{"compound": "an adlayer of hfac on Cu(111)", "system": "1.41 nm² cell, hfac: hexafluoroacetylacetonate", "method": "RPBE//rev-vdW-DF2", "remark": "not checked against measurements", "mean formation energy per adsorbate (0.7 per nm², against H2O(g), CH4(g), HF(g) and H2(g)) [eV]": 12.20, "mean formation energy per adsorbate (2.1 per nm², against H2O(g), CH4(g), HF(g) and H2(g)) [eV]": 12.20, "mean formation energy per adsorbate (2.8 per nm², against H2O(g), CH4(g), HF(g) and H2(g)) [eV]": 12.42, "mean formation energy per adsorbate (3.5 per nm², against H2O(g), CH4(g), HF(g) and H2(g)) [eV]": 13.04}
{"compound": "CHC overlayer on TiN(100) with both N and Ti exposed", "system": "surface cell area 1.07 nm²", "method": "r2SCAN+rVV10//rev-vdW-DF2", "remark": "not checked against measurements; at best metastable in rev-vdW-DF2", "mean formation energy per adsorbate (10.2 per nm², against CH4(g) and H2(g)) [eV]": 4.89}
{"compound": "an adlayer of CH3C on Mo(321)", "system": "1.11 nm² cell", "method": "rev-vdW-DF2", "remark": "at best metastable in rev-vdW-DF2", "mean formation energy per adsorbate (12.6 per nm², against CH4(g) and H2(g)) [eV]": 1.89}
{"compound": "adlayer of TaCp on Al-terminated Al3Ta(110)", "system": "surface cell area 1.86 nm²", "method": "rev-vdW-DF2", "remark": "not checked against measurements", "mean formation energy per adsorbate (0.5 per nm², against Ta(s), CH4(g) and H2(g)) [eV]": 4.99, "mean formation energy per adsorbate (1.1 per nm², against Ta(s), CH4(g) and H2(g)) [eV]": 4.58, "mean formation energy per adsorbate (2.7 per nm², against Ta(s), CH4(g) and H2(g)) [eV]": 4.77, "mean formation energy per adsorbate (4.3 per nm², against Ta(s), CH4(g) and H2(g)) [eV]": 5.20}
{"compound": "an adlayer of CN on Rh(211)", "system": "1.07 nm² cell", "method": "RPBE//rev-vdW-DF2", "mean formation energy per adsorbate (9.4 per nm², against CH4(g), NH3(g) and H2(g)) [eV]": 2.95, "mean formation energy per adsorbate (10.3 per nm², against CH4(g), NH3(g) and H2(g)) [eV]": 3.05, "mean formation energy per adsorbate (11.2 per nm², against CH4(g), NH3(g) and H2(g)) [eV]": 3.24}
{"compound": "an adlayer of atomic Cl on Si-terminated TiSi(210) (axes b < c < a)", "system": "0.97 nm² cell", "method": "r2SCAN+rVV10//rev-vdW-DF2", "remark": "not checked against measurements; at best metastable in rev-vdW-DF2", "mean formation energy per adsorbate (12.3 per nm², against Cl2(g)) [eV]": -1.63}
{"compound": "layer of I adatoms on the Al-terminated (110) surface of Al₃Ti", "system": "surface cell area 1.4 nm²", "method": "RPBE//rev-vdW-DF2", "remark": "not checked against measurements", "mean formation energy per adsorbate (5.7 per nm², against I2(g)) [eV]": -1.07, "mean formation energy per adsorbate (6.4 per nm², against I2(g)) [eV]": -0.98}
{"compound": "C5H4CH3(ads) layer on the Ir(111) slab", "system": "surface cell area 1.61 nm²", "method": "RPBE//rev-vdW-DF2", "remark": "not checked against measurements; a forced packing, past saturation", "mean formation energy per adsorbate (4.3 per nm², against CH4(g) and H2(g)) [eV]": 8.29}